Compound	Space group	Method	Distance to the next valence band [eV]
orthorhombic CaCuScSe3	Cmcm, orthorhombic	r²SCAN	0.00
rhombohedral CsYTe2	R-3m, rhombohedral	r²SCAN+rVV10	0.00
Zr2OS3	C2/m	r²SCAN	0.75
rhombohedral Tl2BaZnF6	R-3, rhombohedral	r²SCAN	0.05
orthorhombic Ba2MgAs2	Ibam, orthorhombic	r²SCAN+rVV10	0.21
monoclinic C16H16FNO3	P21, monoclinic	r²SCAN+rVV10	0.00
triclinic C11H18N6	P-1, triclinic	r²SCAN+rVV10	0.01
Tl2BaCr2O8	R-3m	r²SCAN	0.57
monoclinic Li2TlAg3Br6	C2/m, monoclinic	r²SCAN+rVV10	0.54
orthorhombic Sc3AlTe6	Cmc21, orthorhombic	r²SCAN+rVV10	0.17
K3Cu3Th2S7	Cmcm	r²SCAN	0.00
LiAlB14	Imma	r²SCAN	0.01
orthorhombic KNaSe3	Cmc21, orthorhombic	r²SCAN+rVV10	0.11
trigonal HfRuI6	P-31m, trigonal	r²SCAN+rVV10	0.00
monoclinic BaSe2	C2/m, monoclinic	r²SCAN+rVV10	0.95
RbK2CdF5	Immm	r²SCAN	0.09
Pb(N3)Br	Pnma	r²SCAN	0.00
Cs3Y2ScSe6	C2/m	r²SCAN+rVV10	0.00
monoclinic Na2Li3CuO4	C2/m, monoclinic	r²SCAN	0.19
monoclinic Li2Pb2US6	C2/m, monoclinic	r²SCAN+rVV10	0.30
α-LiUO2(AsO4)	P-1, triclinic	r²SCAN	0.01
orthorhombic AgInSnSe4	Imma, orthorhombic	r²SCAN+rVV10	0.06
rhombohedral Rb2Zn3PtF12	R-3m, rhombohedral	r²SCAN	0.94
monoclinic BaAlSbSe4	P21/m, monoclinic	r²SCAN+rVV10	0.10